Computed values

| Formula | Space group | Case | Theory | Enthalpy of solution of the dopant [eV] | Dopant solution energy at the solubility limit [eV] | Volume change per dopant atom [Å³] | Solute-vacancy binding energy [eV] |
|---|---|---|---|---|---|---|---|
| W₁₅TaB₁₆ | C2, #5 | Ta at infinite dilution | r2SCAN | -1.46 | 0.01 | 1.5 | -0.19 |